amorphous HfO2 with 6.7 F per nm², surface Hf atom (bonded to 7 O, and to Cl of the adsorbate; 3.8 Å below the adsorbate-free surface's top heavy atom) beside intact adsorbed BCl3, coverage 0.84 per nm² / HSE06 ΔSCF on r2SCAN+rVV10 geometries (remark: its lab check passed, but had no case like this; one small patch, and a learned potential made the glass; the surface is metastable, as it has a lower form; its calibration, in a metal, may not carry over; less sure for a transition metal in a compound) / core-level Hf 4f7/2 binding energy (from the vacuum level of the adsorbate-free surface, calibrated to one measured line) 22.60 eV
rutile tin(IV) oxide, nearest-neighbor Sb_Sn–Zn_Sn pair, charge 0, spin 1/2, about Cs symmetry, nucleus: Sb with 6 O at 1.94 to 2.03 Å, part of the defect, 4.99 Å from the atom with the most spin / PBEsol on HSE06 geometries (remark: the isotropic part lacks core polarization; in a test radical the isotropic part was over 25% off the all-electron value) / isotropic ¹²¹Sb hyperfine coupling a -5.05 MHz / axial ¹²¹Sb hyperfine coupling b (A∥ = a + 2b) 0.14 MHz
gaseous AlMe2(nBu), name: butyldimethylaluminium / G0W0@ωB97X-D3(BJ)//ωB97X-D3(BJ) (remark: not checked against measurements) / binding energy of occupied level 14 (counted from the highest, with levels of like energy grouped) 23.1 eV / binding energy of occupied level 15 (counted from the highest, with levels of like energy grouped) 25.3 eV
Ge(100)-(2×1), with one H on each dimer atom, etch step (*Ge)GeF3 → *GeF + GeF2(g) (GeF2 leaving; once the site has reacted with 2 HF), 1.28 nm² cell / transition-state theory on r2SCAN+rVV10 (remark: this method missed its lab check on barriers; the products lie above the transition state) / log10 of the rate constant of crossing the barrier in s⁻¹ (25 °C) -3.8 / log10 of the rate constant of crossing the barrier in s⁻¹ (250 °C) 3.7 / log10 of the rate constant of crossing the barrier in s⁻¹ (600 °C) 7.6
cubic molybdenum [Im-3m, no. 229], random substitution of molybdenum by iodine, 3.0 per 100 lattice sites / PBEsol / density of states at the Fermi level 0.61 states/(eV atom)
missing O atom near the interface of SiO2 on a relaxed Si0.25Ge0.75(001) substrate, 1.5 Å into the amorphous SiO2 from interface 1, at a site bonded to 2 Si / HSE06 (remark: one site in one model; one charge is only metastable; not converged with the cell's size; this method missed its lab check; includes rebonding) / mass-weighted displacement ΔQ between the charge states (+2/0) 10.4 amu^½ Å
wet-etch reaction in which HF in water breaks the Si-Si bond of silicon modeled as a SiHF2-SiH3 cluster, 3 further explicit waters, etchant at 1 mol/L, associative path / DLPNO-CCSD(T)/CBS//B3LYP-D4 plus ωB97M-V/SMD solvation (remark: this method missed its lab check) / Gibbs energy of the product complex relative to the separated reactants (25 °C) -105.2 kJ/mol
HI adsorbed on Si-terminated tetragonal WSi2(112) precovered with 6.4 I per nm², 1.24 nm² cell / rev-vdW-DF2 (remark: the surface itself rearranges) / I-H bond length within the adsorbate 1.65 Å
anatase TiO2(001) surface hydroxylated with 4.7 singly coordinated (terminal) OH per nm², reaction O-H* + O-Ti(C5H5)(NMe2)2* → (O)2Ti(C5H5)(NMe2)* + HNMe2 (later ligand exchange; following O-H* + TiCp(NMe2)3 → O-Ti(C5H5)(NMe2)2* + HNMe2; the grafted Ti is bonded to one O of the surface), 1.28 nm² cell / rev-vdW-DF2//r2SCAN+rVV10 (remark: not checked against measurements) / reaction energy (to the separated products) 0.09 eV / reaction energy (to the separated products, at the best site found) -0.01 eV / reaction energy (to the adsorbed products, before desorption) 0.14 eV / desorption energy of the gaseous product -0.05 eV
an extra Zn atom in amorphous Na2Si2O5, charge +2, mean over cells' lowest sites / r²SCAN (remark: this method missed its lab check; a learned potential made the glass) / distance from Zn to its nearest atom 1.88 Å
low-density a-InGaZnO4 (ρ = 4.75 g/cm³), In atom (bonded to 4 O and 1 H; to 5 O without the defect; 2.12 Å from the defect) at an O vacancy holding one H (charge +1; as H on metal; the missing O was bonded to 2 In and 1 Ga; nearest metals Ga at 1.7 Å, In at 2.2 Å, In at 2.3 Å, Ga at 3.0 Å and Zn at 3.1 Å) / r²SCAN (remark: not checked against measurements; a learned potential made the glass; without the cell's charged background, about 0.2 eV higher per unit of positive charge; with the core hole its sign may differ) / initial-state In 1s binding-energy shift (relative to its element's mean in the defect-free film) 0.18 eV / initial-state In 1s binding-energy shift (relative to the same atom without the defect) 0.50 eV
orthorhombic platinum monosilicide [Pnma, no. 62], C at a vacancy of Pt near Pt on Si's site / PBEsol (remark: the crystal distorts easily, so it may depend on the cell; may depend on the cell's size) / distance from the C defect atom to the nearest Pt site of the perfect lattice 1.17 Å
cleavage of Si3H8* into SiH3SiH2SiH2* + H* on a NiSi2(111) slab terminated by Si and pre-covered by 1.7 PF3 per nm², 1.15 nm² cell / harmonic transition-state theory on rev-vdW-DF2 (remark: this method missed its lab check on clean surfaces' barriers; only an estimate, as no saddle converged) / log10 of the forward rate constant in s⁻¹ (200 °C) 5.1 / log10 of the forward rate constant in s⁻¹ (300 °C) 6.3 / log10 of the forward rate constant in s⁻¹ (400 °C) 7.2 / log10 of the reaction probability per collision from the gas (300 °C, if the layer doesn't block it) -5.1
diamond cubic elemental silicon [Fd-3m, no. 227], nearest-neighbor Se_Si–Zn_Si pair, charge +1, spin 1/2, about Cs symmetry, nucleus: Si with 4 Si at 2.35 to 2.36 Å, 3.8 Å from the atom with the most spin, mean of 2 alike, the higher in isotropic coupling's size of 2 such / DD-PBE0 on HSE06 geometries (remark: probably depends on the cell's size) / net spin on the atom (in its Voronoi cell) 0.018 electrons
rhombohedral dibismuth tritelluride, point defect Li_Bi, with the pure elements as reservoirs / rev-vdW-DF2 with HSE06 band edges (remark: not checked against measurements) / formation energy with Fermi level in mid gap -0.57 eV / most stable charge with Fermi level in mid gap -2 e
SiMe4 adsorbed on bare β-Si3N4(0001), coverage 0.67 per nm², intact / ωB97M-V//r2SCAN+rVV10 (remark: not checked against measurements; the surface is metastable, as it has a lower form; at best metastable, as a reacted form is lower in r2SCAN+rVV10) / adsorption energy (negative if bound) -1.20 eV
a 5-layer stack of H-MoTe2 in AbA BcB CaC BcB CaC stacking, sites lettered from the bottom, anions in capitals / rev-vdW-DF2 with spin-orbit coupling (remark: not checked against measurements) / mean electrostatic potential at layer 2's atoms minus layer 1's (from the bottom) -49.6 mV / mean electrostatic potential at layer 3's atoms minus layer 2's (from the bottom) -55.3 mV / mean electrostatic potential at layer 4's atoms minus layer 3's (from the bottom) 51.7 mV / mean electrostatic potential at layer 5's atoms minus layer 4's (from the bottom) -62.2 mV
4H-SiC [P63mc], O on C's site next to Ti on Si's site, 4H polytype, charge -1, spin 1/2, on the hexagonal site of C and the quasi-cubic site of Si, about Cs symmetry, nucleus: C with 3 Si at 1.84 to 1.86 Å and 1 Ti at 2.30 Å, 2.3 Å from the atom with the most spin / HSE06 / isotropic ¹³C hyperfine coupling a -11.6 MHz / axial ¹³C hyperfine coupling b (A∥ = a + 2b) -0.58 MHz / net spin on the atom (in its Voronoi cell) 0.007 electrons / net s spin on the atom (in its PAW sphere) -0.002 electrons / net p spin on the atom (in its PAW sphere) -0.005 electrons
amorphous 2:1:3 indium-gallium-zinc oxide, Zn atom (bonded to 4 O; 2.70 Å from the defect) at an O vacancy holding two H (charge 0; as two H on metals; the missing O was bonded to 2 In and 2 Zn; nearest metals In at 2.2 Å, In at 2.2 Å, Zn at 2.4 Å, Zn at 3.1 Å and Zn at 3.1 Å) / r²SCAN (remark: such values missed their lab check; a learned potential made the glass) / quadrupole coupling C_Q of ⁶⁷Zn 15.4 MHz / field-gradient asymmetry η 0.30
hafnium zirconate [Pc, no. 7], nearest-neighbor La_Hf–N_O pair, polar orthorhombic phase, Hf and Zr in alternate (001) planes, charge 0, at a 4-fold site of O, C1 symmetry, atom: the defect's N, with 1 O, 2 Zr, 1 Hf and 1 La as neighbours / r²SCAN / single-atom (Einstein) wavenumber (stiffest axis, with all other atoms held) 684 cm-1 / single-atom (Einstein) wavenumber (middle axis, with all other atoms held) 633 cm-1 / single-atom (Einstein) wavenumber (softest axis, with all other atoms held) 425 cm-1
regular Si-N bond near the interface of nitrided SiO2 on the polar faces of 4H-SiC, 0.3 Å into the amorphous SiO2 from interface 1, the Si face, (0001), of 4H-SiC against nitrided SiO2, total charge 0, reaction: among the atoms of Si-N + HCl, a step that breaks Si-C and Cl-H and forms Si-Cl, Si-C and N-H / RPBE + transition-state theory with a kT/h prefactor (remark: one path at one site in one model; a more direct path may be much lower; more than one step, with one saddle converged; the reactants have a lower arrangement; not checked against measurements) / log10 of the zero-point-corrected forward rate per second (at 125 °C) 9.0 / log10 of the zero-point-corrected forward rate per second (at 400 °C) 10.8
the aqueous oxidation of the Si-Si bond of Si(SiH3)(OH)2-SiH3 (a cluster model of silicon) by H2O2, 1 further explicit water, etchant at 1 mol/L, multistep oxidation / LC-ωPBE-D3(BJ)/SMD//B3LYP-D4 (remark: this method missed its lab check) / Gibbs energy of the reactant complex relative to the separated reactants (25 °C) 23.5 kJ/mol / Gibbs energy of the first transition state relative to the separated reactants (Si-O forms and 2 H transfers, 25 °C) 112.3 kJ/mol / Gibbs energy of the intermediate relative to the separated reactants (adduct, 25 °C) 82.0 kJ/mol / Gibbs energy of the second transition state relative to the separated reactants (Si-O forms, Si-Si breaks, O-O breaks and H transfer, 25 °C) 105.2 kJ/mol / Gibbs energy of the product complex relative to the separated reactants (25 °C) -520.7 kJ/mol
H interstitial in 3:1:2 (In:Hf:Zn) amorphous In-Hf-Zn oxide, Fermi level at the conduction band minimum, against ½H2 / r²SCAN (remark: a learned potential made the glass; not checked against measurements) / standard deviation over samples of the formation energy at the most stable site (charge +1) 0.19 eV / standard deviation over samples of the formation energy at the most stable site (charge -1, counting only the hydride at -1) 0.19 eV
single Al adatom on the Pt(100) surface / transition-state theory on PBEsol with r2SCAN+rVV10's prefactor (remark: the same calculation in r2SCAN+rVV10 missed its lab check on barriers) / rate per path of hopping in the easiest direction (25 °C) 1.9e-10 s⁻¹ / rate per path of hopping in the easiest direction (100 °C) 6.7e-06 s⁻¹ / rate per path of hopping in the easiest direction (250 °C) 1.0 s⁻¹ / rate per path of hopping in the easiest direction (400 °C) 780 s⁻¹
In on Ni's site in amorphous Ni60Nb40, mean over sites / r²SCAN (remark: not checked against measurements; a learned potential made the glass; only 1 site gave a value; sites were chosen for an easy hop of the host's atom) / binding energy to a neighbouring Ni vacancy (positive if they attract) 0.20 eV / barrier to hop into a neighbouring Ni vacancy 0.11 eV
rock salt GaN with Be on 8.33% of the cation sites and Ti on 8.33% of the cation sites, stress-free, one quasi-random Ga40Be4Ti4N48 cell / LDA (remark: the same calculation in r2SCAN+rVV10 missed its lab check) / energy relative to the wurtzite phase 720.8 meV per formula unit
initially bare cubic TaN(100), then modified (N replaced by O: 5.2 per nm²), recoil ejection of N from the surface, kick along the outward normal to the N atom, which has 4 N-Ta bonds to the surface and lies 2.38 Å below the highest atom, 0.77 nm² cell at 0 K / r²SCAN (remark: not checked against measurements; r2SCAN probably overstates the slab's magnetism) / frozen-atom removal energy (to take neutral N far away with every atom frozen) 8.66 eV
InP [F-43m], recoiling P atom, bonded to 4 In, 144-atom cell at 0 K, kicked along [0.75 0.4 1], 54° from pointing at a bonded neighbour, on a line that passes 1.4 Å from the P atom 3.9 Å ahead / r2SCAN molecular dynamics (remark: not checked against measurements; may be off, as a trajectory didn't conserve energy well; may depend on what counts as a vacant site) / threshold displacement energy (for a Frenkel pair, not necessarily of the struck atom) 13.7 eV
ZrF4 in amorphous form, reaction Zr* + 4 F* + 2 CO(g) → Zr vacancy + ZrF4(CO)2(g) at a top Zr atom (originally bonded to 6 F), 1.39 nm² cell / ωB97M-V//r2SCAN+rVV10 (remark: not checked against measurements; one site of one small amorphous model) / overall reaction energy per atom removed 2.43 eV
lone Cd atom on free-standing graphene with a N–O alternately co-doped double vacancy (4 rim atoms substituted) / RPBE on r2SCAN+rVV10 geometries (remark: the same calculation in r2SCAN+rVV10 missed its lab check; may not be converged) / binding energy (at its deepest site, against the free atom, positive if bound) -0.98 eV / energy relative to the free atom (at the transition state for passing through) 2.52 eV / energy relative to an adatom on the pristine sheet (at its deepest site) 0.87 eV / energy relative to an adatom on the pristine sheet (at the transition state for passing through) 2.40 eV
α-cristobalite SiO2(101) with 4.9 single silanols per nm², band of the Ru-C stretch of CH bonded to two C and Ru (one mode per cell) at the reacting site before the step O-Ru(C5H5)* + H2O → O-Ru(OH)* + CpH (earlier: RuCp2 binds at O-H and loses Cp as CpH), 1.6 nm² cell / PBEsol / mean length of the stretching bonds 2.075 Å
w-aluminium nitride, point defect Tc_Al, charge -2, spin 2, about Cs symmetry, nucleus: Tc with 4 N at 2.13 to 2.28 Å, part of the defect and with the most spin / HSE06 (remark: transition-metal guests' couplings missed their lab check; the orbital term is left out, and may be large) / principal ⁹⁹Tc hyperfine value (smallest in size) -73.5 MHz / principal ⁹⁹Tc hyperfine value (middle in size) -138 MHz / principal ⁹⁹Tc hyperfine value (largest in size) -169 MHz / core-polarization part of the isotropic ⁹⁹Tc hyperfine coupling -55.6 MHz